Crystal & Symmetry & System & experiment & Method & Remark & Result \\
\hline
β-gallium selenide & P6_3/mmc & Se(i)^{×}, 32-atom cell, Ga-rich growth conditions & - & MACE-MPA-0+D3(BJ) (machine-learned potential) & - & defect formation energy 2.5 eV \\
SrTiO3 (strontium titanate) & P4mm & - & SrTiO3 (Pm-3m): electronic permittivity 6.1 (refractive index squared), refractive index 2.49 & PBEsol & - & mean electronic relative permittivity 6.264; long-wavelength refractive index (mean over directions) 2.503 \\
WGeSi & - & thin film exposing the (001) face, ~12 Å thick ({101} of the parent tetragonal lattice) & - & PBE & - & density of states within about 0.2 eV of the Fermi level 0.419 states/eV per atom \\
ZrTe5 & Cmcm & sheet, 2 layers & - & rev-vdW-DF2 & doubtful & cleavage energy 0.3 J/m² \\
ordered Ge0.25Si0.75 & Pm & V(Ge)^{×} (site 3 of 3), 24-atom cell, Ge-rich growth conditions & - & r²SCAN & doubtful: the cells may differ in a second way, such as a distortion that only some of them made, so their differences needn't come from the stated change & defect formation energy 3.4 eV \\
Na4SiGeSO5 & Cm & - & - & PBE & - & volume 16 Å³ per atom \\
chalcopyrite copper aluminum diselenide & - & (110)-oriented surface, 10.0-Å-thick slab & - & PBE & - & ionization potential 5.3 eV \\
MgCdZnTe3 & P3m1 & In(Zn), 1 in every 4 substituted & - & r²SCAN & - & lattice constant a 4.572 Å; lattice constant c 11.11 Å; mean distance from the doped site to its 4 nearest neighbours 2.959 Å; change in volume per atom 3.203 % \\